Calculated properties

r²SCAN run on rhombohedral scandium aluminum nitride ScAlN2 in R-3m, uniaxial strain ε = +1% along [11-20] finished: computed band gap = 1.2 eV
r²SCAN run on monoclinic tantalum titanium nitride Ta5TiN3 in Cm finished: energy of formation = -1.1 eV/atom
LAK run on orthorhombic TaNbMo2Al12 intermetallic in Pmmm finished: density of states within about 0.4 eV of the Fermi level = 0.354 states/eV per atom
PBEsol run on μ-Co7Nb6 in R-3m, under biaxial strain of +3% in the (0001) plane finished: lattice constant a = 4.952 Å, lattice constant c = 25.13 Å, density = 9.053 g/cm³, mean distance to the nearest neighbour = 2.487 Å, shortest distance from Nb to its first shell of neighbours = 2.562 Å, longest distance from Nb to its first shell of neighbours = 3.138 Å
PBEsol run on orthorhombic zirconium platinum silicide ZrPtSi in Pnma, (001) biaxial strain, ε_∥ = +3%, ε_⊥ = 0 finished: energy relative to the unstrained cell = 37.50 meV/atom, mean in-plane stress, positive in tension = 11.58 GPa
PBE run on tetragonal palladium selenide PdSe in P4_2/m, ε = +2% along [100], all other strain components zero finished: density of states within about 0.4 eV of the Fermi level = 0.228 states/eV per atom
PBE run on aluminum chloride AlCl3, two-dimensional (2D) nanosheet finished: ionization energy = 8.0 eV
PBE run on monoclinic magnesium cadmium zinc sulfide Mg3Cd3Zn2S8 in C2/m, 6 GPa finished: lattice constant a = 24.10 Å, lattice constant b = 3.663 Å, lattice constant c = 6.351 Å, density = 4.742 g/cm³, mean distance to the nearest neighbour = 2.559 Å, shortest distance from Zn to its first shell of neighbours = 2.510 Å